compound & system & theory & result \\
\hline
gas-phase reaction MoCl5 + cyclo[NHSiH2NHSiH2] → Mo(NHSiH2NHSiH2Cl)Cl4 & second reactant: a molecular model of a silazane ring of two Si; surface modeled: silicon nitride & ωB97X-D3(BJ) & length of the reacting Mo–Cl bond in the first reactant 2.28 Å; Mo-Cl Mayer BO (reacting bond, reactant 1) 1.13; Mo Hirshfeld charge (first reactant) 0.65 e \\
the transition state of the gas-phase ligand exchange MoOCl4 + Al(CH3)3 → MoO(CH3)Cl3 + Al(CH3)2Cl & singlet path, step 1 of 2 & ωB97X-D3(BJ) & d(Mo–Cl) for the bond broken by the reaction 2.47 Å; Mayer bond order of the Mo–Cl bond broken in the reaction 0.69; d(Al–C) for the bond broken by the reaction 2.06 Å; Mayer bond order of the Al–C bond broken in the reaction 0.67; molybdenum–carbon distance for the bond that the reaction forms 2.57 Å; Mo–C Mayer BO (bond made in the reaction) 0.45 \\
gas-phase reaction between MoOCl3 and CH3 yielding MoOCl2 and CH3Cl by abstraction & - & ωB97X-D3(BJ) & length of the reacting Mo–Cl bond in the first reactant 2.24 Å; Mo-Cl Mayer BO (reacting bond, reactant 1) 1.09; Mo Hirshfeld charge (first reactant) 0.76 e \\
reaction intermediate of MoOCl4 + BH3 → MoH(O)Cl3 + BH2Cl (ligand exchange, gas phase) & 2S+1 = 1, both reactant-side and product-side bonds present & ωB97X-D3(BJ) & d(Mo–Cl) for the bond broken by the reaction 2.67 Å; Mayer bond order of the Mo–Cl bond broken in the reaction 0.42; d(B–H) for the bond broken by the reaction 1.38 Å; Mayer bond order of the B–H bond broken in the reaction 0.41; molybdenum–hydrogen distance for the bond that the reaction forms 1.81 Å; Mo–H Mayer BO (bond made in the reaction) 0.51 \\